Within r²SCAN+rVV10, Ba2AgAuBi2 (P-6m2) is found to have an intensity reflection coefficient at 450 nm of 42 %, an intensity reflection coefficient at 550 nm of 54 %, an intensity reflection coefficient at 633 nm of 54 % and an intensity reflection coefficient at 650 nm of 53 %.